With r²SCAN, we obtain for La2Rh3Sn5 (space group Ibam, no. 72) a net moment of 0.0 μB per atom. Calculations on AgPuO4 (space group Cmmm, no. 65) with r²SCAN yield a net moment of 0.0 μB per atom. With r2SCAN+U, we obtain for Rb5PuO6 (space group C2/m, no. 12) a net moment of 0.1 μB per atom. Calculations on TaMnCoRu (space group F-43m) with r²SCAN yield a net moment of 1.2 μB per atom.